Crystal  Space group  Theory  Formation energy [eV per atom]
CuNiMn₂Ti₈  P4/mmm, no. 123  PBE  -0.15